Crystal & Space group & System & Functional & Surface energy σ [J/m2] \\
\hline
monoclinic WSi$_2$O$_6$(110) & C2/c, #15 & O-terminated, with WO beneath & r2SCAN+U & 1.07 \\